Computed values

[revPBE] K2RuCl3Br3 [R3m], +3% biaxial strain in the (0001) plane, other dimensions held: net magnetization = 0.22 Bohr magnetons per atom
[DFT (PBEsol)] Sn [Imma]: lattice parameter along the a axis = 5.820 Å, unit-cell parameter b = 5.834 Å, length of lattice vector c = 3.165 Å, D_calc = 7.337 g/cc, average distance from each atom to its closest neighbor = 3.019 Å; vs observed: Sn (β (white, body-centred tetragonal), I41/amd): density 7.29 g/cm³